{"compound": "slab model of the monoclinic Hf0.5Zr0.5O2 (111) surface (P21/c, free-standing, 2 cation layers)", "system": "interleaved Hf and Zr planes, top and bottom surfaces each with 4 H2O adsorbed per 49 Å² cell", "method": "HSE06 on r2SCAN+rVV10 geometries", "remark": "not checked against measurements; sensitive to the arrangement of H; the k-mesh can miss a band edge", "ionisation energy on the higher-vacuum-level side [eV]": 7.30, "ionization potential (IP) at the face with the lower vacuum level [eV]": 7.14, "electron affinity E_ea of the termination with the higher vacuum energy [eV]": 1.46, "χ (surface with lower E_vac) [eV]": 1.30, "calculated band gap (counting any surface states) [eV]": 5.84}
{"compound": "amorphous In-Zn-O with In:Zn = 1:2", "system": "O atom (bonded to 2 In and 2 Zn; 2.41 Å from the defect) at interstitial H (charge -1; as H on metal; nearest metals Zn at 1.7 Å, Zn at 1.7 Å, Zn at 1.8 Å, Zn at 2.8 Å and In at 3.2 Å)", "method": "DFT-r2SCAN", "remark": "not checked against measurements; a learned potential made the glass; it may ionize in a larger cell; usually not the lowest form at this charge; without the cell's charged background, about 0.2 eV higher per unit of positive charge; with the core hole its sign may differ", "initial-state O 1s core-level binding energy shift relative to the O average in the defect-free film [eV]": -0.37, "initial-state O 1s core-level binding energy shift relative to the same atom in the defect-free structure [eV]": -0.35}
{"compound": "amorphous hydrogenated silicon carbonitride (a-SiCN:H) containing 21 at.% hydrogen (Si46N32C26H28 model)", "system": "reaction Si-N + NH3 → Si-NH2 + H-N of one molecule with one Si-N bond, search over bonds of this kind, lowest result", "method": "PBE0-D3(BJ) on r2SCAN+rVV10 geometries", "remark": "the same calculation in r2SCAN+rVV10 missed its lab check on reaction energies; the glass is a bond-switching model; this glass's gap and easiest reactions may be those of defects", "E(product) − E(empty glass) − E(free molecule) [eV]": -1.21}
{"compound": "F atom loss from gas-phase TaF4Cl⁻ to give TaF3Cl⁻", "method": "ωB97M-V//ωB97X-D3(BJ)", "remark": "not checked against measurements", "dissociation energy at 0 K [eV]": 5.41}
{"compound": "Σ83 (735)[11-2] symmetric tilt grain boundary in diamond-cubic Si", "method": "DFT-r2SCAN", "remark": "not checked against measurements; the cut leaves faces that lie above the crystal's plain ones", "work of separation per unit area [J/m^2]": 2.56}
{"compound": "aqueous cleavage of the Si-O bond of Si(OSi(OH)3)(OH)2-OSi(OH)3 (a cluster model of SiO2) by F⁻", "system": "1 M etchant, 3 more waters treated explicitly, associative channel", "method": "B3LYP-D4/C-PCM", "remark": "this method missed its lab check", "free energy difference at 25 °C between the two points that fix the ωB97M-V barrier (upper minus lower) [kJ/mol]": 73.3}
{"compound": "amorphous SiO2 bearing 4.1 silicon-bound CH3 groups per square nanometer", "system": "surface O atom (bonded to 2 Si, and to Hf of the adsorbate; 1.5 Å below the adsorbate-free surface's top heavy atom; one of 2 alike) beside intact adsorbed HfBr4, adsorption density 0.69 nm⁻²", "method": "r2SCAN on r2SCAN+rVV10 geometries", "remark": "one small patch, and a learned potential made the glass", "atoms-in-molecules (AIM) charge on O in the ground state [e]": -1.61, "QTAIM charge of O in the presence of the core hole, including the hole's charge [e]": -0.93, "initial-state O 1s CLS range over like atoms (max − min) [eV]": 0.29}
{"compound": "aqueous deprotonation with ligand loss [CdF(H2O)5]⁺ → [CdF(OH)(H2O)3] + H2O + H⁺", "method": "ωB97M-V/SMD//B3LYP-D4 with 12 explicit outer waters", "remark": "this method missed its lab check; the method's mean absolute error on like measurements is 1.6 log units", "negative base-10 logarithm of the acid dissociation constant at 25 °C": 11.4, "standard Gibbs energy of reaction (Δ_rG°) at 25 °C [kJ/mol]": 64.8}
{"compound": "RhF3 adsorbed on the Al/Rh termination of RhAl(110)", "method": "detailed balance with unit sticking on RPBE//rev-vdW-DF2", "remark": "the same calculation in rev-vdW-DF2 missed its lab check on binding energies; some starts fell apart, so it may be short-lived", "desorption rate constant at 200 °C, log10(k/s⁻¹)": -22.5, "desorption rate constant at 300 °C, log10(k/s⁻¹)": -15.4, "desorption rate constant at 400 °C, log10(k/s⁻¹)": -10.5}
{"compound": "monoclinic (P21/c) Hf0.5Zr0.5O2 with Mg on 3.12% of the cation sites and compensating vacancies on 1.56% of the O sites", "system": "clamped to the polar phase's (001) plane at +3% biaxial strain, in its own lowest orientation, one quasi-random Zr16Hf15MgO63 cell", "method": "r2SCAN+rVV10", "remark": "not checked against measurements", "calculated band gap (counting any defect levels) [eV]": 4.28}
{"compound": "α-PbO2-type TiO2 with 1 Ce for Ti in 8 formula units", "system": "stress-free", "method": "DFT (LDA)", "remark": "the same calculation in r2SCAN+rVV10 missed its lab check; the α-PbO2-type cell is partly reconstructed; these methods wrongly put other TiO2 phases below rutile; the α-PbO2-type cell's phonons weren't tested", "energy difference ΔE relative to the rutile structure [meV per formula unit]": -76.2}
{"compound": "2×1-reconstructed, hydrogen-passivated silicon (001) surface under −3.0% epitaxial strain", "system": "neutral Pb atom on Si's site, 2.22 nm² supercell", "method": "r2SCAN+rVV10", "remark": "its k-points omit Γ, so the gap may be too wide", "calculated gap of the thin slab with its surface states (with Pb in the top atomic layer) [eV]": 1.13, "calculated gap of the thin slab with its surface states (with Pb in the second atomic layer) [eV]": 1.14}